## TaNbMo3 (space group I4mm)
GGA-PBEsol results
elastic constant C33: 428.2 GPa
elastic constant C44: 78.81 GPa
Drude plasma energy (mean over directions): 7.116 eV
Drude plasma energy (in the basal plane): 7.385 eV
Drude plasma energy (along c): 6.544 eV
resistivity times mean free path, ρλ (mean over directions): 7.791 10⁻¹⁶ Ω m²

## MgZrIrIn (space group F-43m), -3% uniaxial strain along [110]
r2SCAN meta-GGA results
remark: without LO-TO splitting
highest zone-center phonon: 302 cm⁻¹

## Sn$_7$SSe$_5$Te (space group R3m)
GGA-PBEsol results
elastic constant C44: 50.36 GPa
Poisson's ratio (Hill average): 0.261
longitudinal speed of sound in a polycrystal: 3.940 km/s
transverse speed of sound in a polycrystal: 2.240 km/s
elastic Debye temperature: 248.6 K

## Mg$_2$GeSiN$_4$ (space group I$\bar{4}$)
r²SCAN+D3(BJ)-ATM results
formation energy: -1.07 eV per atom

## Ti$_2$TaS$_5$Se (space group P3m1)
rVV10 results
formation energy: -1.19 eV per atom

## Ag$_4$ZrMg$_3$ (space group P4/mmm)
r²SCAN+D3(BJ)-ATM results
density of states within about 0.2 eV of the Fermi level: 0.491 states/eV per atom

## Ca2TaN3 (space group C2/c)
r²SCAN+SOC results
formation energy: -1.47 eV per atom

## PdNb$_6$Ta (space group I4/mmm)
PET-MAD-S 1.6 (machine-learned potential) results
elastic constant C44: 43.48 GPa
Poisson's ratio (Hill average): 0.355
longitudinal speed of sound in a polycrystal: 4.537 km/s
transverse speed of sound in a polycrystal: 2.148 km/s
elastic Debye temperature: 276.2 K

## MoVNb (space group P3m1)
RPA@r²SCAN results
formation energy: -0.05 eV per atom

## Pb$_3$Sn$_3$S$_2$Se$_4$ (space group C2), +1% biaxial strain in the (010) plane
PET-OMat-S (machine-learned potential) results
lowest optical phonon at the zone centre (negative if imaginary): -41.48 cm⁻¹

## AlSc$_2$N$_3$ (space group I4/mmm), at 4.5 GPa
GGA-PBEsol results
remark: without LO-TO splitting
highest zone-center phonon: 724 cm⁻¹

## Co$_3$Ta (space group I4/mmm)
BEEF-vdW results
density of states within about 0.2 eV of the Fermi level: 1.088 states/eV per atom
mean Fermi velocity: 2.525 10⁵ m/s
spin polarisation near the Fermi level: -55.41 %
largest spin moment on one atom: 1.041 μB

## Co$_2$P$_2$SeS (space group P2$_1$)
GGA-PBEsol results
mean electronic relative permittivity: 22.26
long-wavelength refractive index (mean over directions): 4.718

## AsSeCl (space group C2/m)
rVV10 results
calculated band gap: 0.92 eV

## ordered Rb$_{0.5}$Li$_{0.5}$Br (space group Immm)
HSE06 hybrid DFT results
calculated smallest direct gap: 5.412 eV

## InAg$_3$CaSr (space group Cm)
r2SCAN meta-GGA results
mean distance from Ca to its 16 nearest neighbours: 3.552 Å

## KCsH$_2$Cl$_4$ (space group I422)
GGA-PBEsol results
remark: without LO-TO splitting
highest zone-center phonon: 1015 cm⁻¹

## InZn$_6$Y$_2$ (space group P$\bar{3}$m1)
BEEF-vdW results
density of states within about 0.2 eV of the Fermi level: 0.603 states/eV per atom

## ZrTe$_2$ (space group R$\bar{3}$m), -1% biaxial strain in the (0001) plane
BEEF-vdW results
volume: 33.1 Å³ per atom

## CuAuRb$_2$Se$_2$ (space group C2/m)
optB88-vdW results
volume: 34.4 Å³ per atom

## BiPt$_4$Sc$_4$Sb$_3$ (space group P$\bar{4}$3m)
GGA-PBEsol results
hole mass (harmonic mean over directions): 0.173 m_e
shear modulus (Hill average): 55.98 GPa
Young's modulus (Hill average): 145.6 GPa
highest zone-centre vibration of the computed cell: 255.2 cm⁻¹
energy of mixing from ScPtSb and ScPtBi in the F-43m structure: 1.547 meV/atom
Poisson's ratio (Hill average): 0.301

## W$_2$TaC$_2$ (space group C2/m)
PET-OMat-S (machine-learned potential) results
volume: 12.1 Å³ per atom

## RhMoV$_2$ (space group P4/mmm)
GGA-PBEsol results
remark: without LO-TO splitting
highest zone-center phonon: 282 cm⁻¹

## BiCaBaF (space group P4/nmm)
DFT-LDA results
bulk modulus: 40 GPa